Ba<sub>5</sub>O(PO<sub>4</sub>)<sub>3</sub> [P6<sub>3</sub>/m]
functional: DFT-r2SCAN
average Bader volume of Ba: 24.5 Å^3
average Bader volume of P: 2.9 Å^3
average Bader volume of O: 17.0 Å^3

yttrium gallium antimonide (Y<sub>6</sub>GaSb<sub>2</sub>) [P-62m]
functional: r²SCAN+rVV10
ħω_p: 1.68 eV
rms band velocity at the Fermi level: 1.89 ×10⁵ m/s
figure of merit ρ<sub>0λ</sub>: 40.4 ×10⁻¹⁶ Ω m²
lowest plasma frequency ω<sub>p</sub>: 1.21 eV
highest plasma frequency ω<sub>p</sub> in any direction: 2.35 eV
electrical resistivity times electron mean free path (ρ·λ) for transport along the best axis: 23.9 ×10⁻¹⁶ Ω m²

C11H12N2O4S [P-1]
functional: r²SCAN + spin-orbit coupling
hole-band spin splitting: 0.00 meV
valence-band spin-splitting coefficient α: 0.00 eV Å
CB spin splitting: 0.00 meV
conduction-band spin-splitting coefficient α: 0.00 eV Å

magnesium niobium antimonide (Mg<sub>14</sub>NbSb) [P-6m2]
functional: DFT-r2SCAN
enthalpy of formation: 0.02 eV atom⁻¹

Mn-Co-Ga compound MnCoGa<sub>2</sub> [P4/mmm]
functional: DFT-r2SCAN
Co quadrupolar coupling magnitude: 9.59 MHz
highest ν<sub>NQR</sub>(Co): 2.06 MHz
main component V<sub>zz</sub> of the EFG tensor at Ga: -1.37 ×10²¹ V/m²
(V<sub>xx</sub> − V<sub>yy</sub>)/V<sub>zz</sub> at the Ga site: 0.00
Ga quadrupolar coupling magnitude: 5.67 MHz
highest ν<sub>NQR</sub>(Ga): 2.83 MHz

Ni(NH<sub>2</sub>SO<sub>3</sub>)<sub>2</sub>·4H<sub>2</sub>O [P-1]
functional: r²SCAN+U+rVV10
effective mass of electrons: 29.00 m_0

barium copper sulfide (BaCu<sub>3</sub>S<sub>3</sub>) [R-3]
functional: DFT-r2SCAN
volume per atom: 20.4 Å3/atom

Li-Rh-Pd-In compound LiRhPdIn [F-43m]
functional: DFT-r2SCAN
DOS(E<sub>F</sub>): 0.26 per eV per atom